Simulation summary

β-Si3N4, Cr_Si center, charge -2, spin 2, about Cs symmetry, nucleus: N with 2 Si at 1.66 Å and 1 Cr at 1.96 Å, 1.96 Å from the atom with the most spin / DD-PBE0 on HSE06 geometries (remark: the sign means little, as η is near 1) / ¹⁴N quadrupole coupling constant e²qQ/h: -1.42 MHz